DFT results

Compound; Case; Theory; Remark; ⁶⁹Ga isotropic hyperfine coupling [MHz]; b(⁶⁹Ga) (axial hf term, A∥ = a + 2b) [MHz]
GaN (gallium mononitride); Fe at an interstitial site, charge +2, spin 2, about Cs symmetry, nucleus: Ga with 4 N at 1.89 to 2.06 Å and 1 Fe at 2.52 Å, 2.52 Å from the atom with the most spin, mean of 2 alike; HSE06 hybrid DFT; the isotropic part lacks core polarization; -9.76; 0.64